DFT-r2SCAN run on a-InGaZnO4 at a low density of 5.53 g/cm³, O atom (bonded to 1 In and 2 Ga; 2.63 Å from the defect) at interstitial H (charge -1; as a hydroxyl; nearest metals Ga at 2.4 Å, In at 2.8 Å, In at 2.8 Å, Ga at 2.9 Å and Zn at 2.9 Å) (remark: such values missed their lab check; a learned potential made the glass; it may ionize in a larger cell; metals trap two of the electrons, and in HSE06 such forms are almost never as stable as charge +1; includes a lasting rearrangement of the glass) finished: ¹⁷O quadrupole coupling C_Q (eQV_zz/h) = 4.45 MHz, asymmetry parameter η of the electric field gradient tensor = 0.72